{"compound": "CdIn2SnO6", "space_group": "P-6m2", "method": "MACE-MPA-0 (machine-learned potential)", "modulus of rigidity (Hill average) [GPa]": 16.80, "E_VRH [GPa]": 47.52, "stiffness matrix element C11 [GPa]": 184.2, "stiffness matrix element C12 [GPa]": 175.0, "stiffness matrix element C13 [GPa]": 60.33, "stiffness matrix element C33 [GPa]": 70.71}
{"compound": "Al₂CoCu", "space_group": "P4/mmm, #123", "method": "PET-OMat-S (machine-learned potential)", "modulus of rigidity (Hill average) [GPa]": 66.29, "E_VRH [GPa]": 171.8, "stiffness matrix element C11 [GPa]": 192.7, "stiffness matrix element C12 [GPa]": 115.9, "stiffness matrix element C13 [GPa]": 120.9, "stiffness matrix element C33 [GPa]": 164.0}